Computed values

GGA-PBE predicts that the (010) face of orthorhombic MgZn₂O₃ [Imm2, #44] (19.6 Å film) has an electron affinity of 4.62 eV.

PBE+D3(BJ) gives a neutral S antisite on the Te site (S_Te) (next to 3 Sb) in a sheet of GeSb₂S₂Te₂ (28-atom cell) (remark: doubtful) an electron affinity of 5.01 eV.

PW91 predicts that the (110) face of orthorhombic GeSiO₄ [C222₁, #20] (5.0 Å film) has an electron affinity of 3.75 eV.

HSE06@PBE gives the (110) face of cubic boron nitride (BN) [F4̄3m, #216] (12.8 Å film) an electron affinity of 3.60 eV. Experimentally, BN (cubic, F-43m) has an electron affinity of -0.3 eV.

GGA-PBE predicts that the (010) face of monoclinic Zn₄S₃Se [Cm, #8] (3.9 Å film) has an electron affinity of 3.35 eV.

GGA-PBEsol predicts that the (0001) face of rhombohedral InGaO₃ [R3̄, #148] (18.8 Å film) has an electron affinity of 4.51 eV.

HSE06@PBE predicts that the (11-20) surface of GaAlP2 [P3m1] (3.8 Å film) has an electron affinity of 3.51 eV.

LDA gives a sheet of 1T-SnSe2 [P-3m1] (3 layers) an electron affinity of 5.41 eV. Measurements on SnSe2 (P-3m1) find an electron affinity of 5.18 eV (n-type).